{"compound": "Fe2ZnAl", "space_group": "P4/mmm, #123", "system": "neutral point defect V(Zn), 32-atom cell", "method": "PBEsol+DMFT", "maximum dynamically screened moment of a d shell in the paramagnetic state [μB]": 1.903, "largest instantaneous d-electron local moment [μB]": 2.341}
{"compound": "Mo2SSe2Te", "system": "sheet", "method": "DFT-PBEsol", "remark": "doubtful", "electron affinity (EA) [eV]": 3.54}
{"compound": "ordered Sn0.25Si1.25Ge0.5C", "space_group": "Pm, #6", "system": "neutral point defect V(Si) (site 2 of 5), 24-atom cell, from the pure elements", "method": "DFT-HSE06", "remark": "doubtful: it includes the strain energy of another functional's geometry", "formation energy E_f [eV]": 0.01}
{"compound": "ScHf4N4", "space_group": "I4/m, #87", "system": "(001) surface plane, 4.5 Å film", "method": "r2SCAN+D3(BJ)-ATM+SOC", "work function φ [eV]": 2.51}
{"compound": "Ba5Mg", "space_group": "P4/mmm, #123", "system": "(110) surface plane, 6.1 Å film", "method": "DFT-HSE06", "computed energy gap [eV]": 0.00}
{"compound": "ramsdellite titania", "method": "DFT-HSE06", "computed widest band gap in the vicinity of the Fermi level [eV]": 4.136, "computed gap between the highest occupied and lowest unoccupied levels [eV]": 4.136, "lab value": "TiO2 (phase not stated): band gap 3.0 eV (298 K)"}
{"compound": "Cs2CdGeSO3", "space_group": "P1, #1", "method": "rSCAN", "remark": "doubtful: it includes the strain energy of another functional's geometry", "formation energy referenced to the I-4 phases of Cs2CdGeO4 and Cs2CdGeS4 [meV atom⁻¹]": 6.951}
{"compound": "ordered In0.5Ga0.5Te0.25Se0.5S0.25", "space_group": "Pm, #6", "method": "DFT-r2SCAN", "remark": "doubtful: it includes the strain energy of another functional's geometry", "formation enthalpy [eV per atom]": -0.61}
{"compound": "TiPd2In", "space_group": "Fm-3m, #225", "method": "DFT-PBEsol", "computed energy gap [eV]": 0.00}
{"compound": "orthorhombic SrCuO2", "system": "point defect S(O) (3-fold site), 1 in 16", "method": "BLYP", "DOS near E_F (about ±0.4 eV) [states/eV per atom]": 0.169}
{"compound": "MgZn6Se5Te2", "space_group": "R3m, #160", "method": "MS-B86bl", "computed widest band gap in the vicinity of the Fermi level [eV]": 0.607, "computed gap between the highest occupied and lowest unoccupied levels [eV]": 0.607}
{"compound": "wolframite-type indium orthoniobate", "system": "point defect Cd(Nb), 1 in 4", "method": "r2SCAN+rVV10", "remark": "doubtful: it includes the strain energy of another functional's geometry", "substitution energy E_sub [eV]": 12.00}